formula, case, functional, remark, result
amorphous TiO2 with 4.1 OH per nm², "reaction O-H* + TiCl4 → O-TiCl3* + HCl at a full inhibitor layer of butanethiol (bound by BuSH + OH* → C4H9S* + H2O; 2.7 per nm²), less one molecule per cell,, 1.46 nm² cell", rev-vdW-DF2//r²SCAN+rVV10, not checked against measurements; one patch of a glass that a learned potential made, "reaction energy before product desorption, relative to the separated reactants -0.49 eV; overall reaction energy, separated reactants to separated products -0.31 eV"
the aqueous cleavage of the Si-N bond of SiF3-N(SiH3)2 (a cluster model of silicon nitride) by HO2⁻ (keeping its O-O bond), "3 further explicit waters, etchant at 1 mol/L, associative path", ωB97M-V/SMD//B3LYP-D4, "this method missed its lab check; no saddle was found, so a constrained structure stands in for it; in ωB97M-V/SMD it lies below a neighboring minimum, so is no barrier from that side", Gibbs free energy of the first transition state (Si-O bond formation) relative to the separated reactants at 25 °C 18.4 kJ mol⁻¹